B20 CoSi (space group P213), -1% biaxial strain in the (001) plane; PBE; volume 10.7 Å³/atom
NbW3CrN5 (space group P3m1); PET-OMat-S (machine-learned potential) (remark: without LO-TO splitting); top optical phonon 633 cm-1
TaNb2C3 (space group P-6m2); r2SCAN; density of states within about 0.2 eV of the Fermi level 0.768 states/eV per atom
Sr$_2$TiSnO$_6$ (space group P4/mmm); PBEsol; lattice constant a 5.619 Å; lattice constant c 3.989 Å; density 5.772 g/cm³; mean distance to the nearest neighbour 2.130 Å; shortest distance from Sn to its first shell of neighbours 1.995 Å; longest distance from Sn to its first shell of neighbours 2.033 Å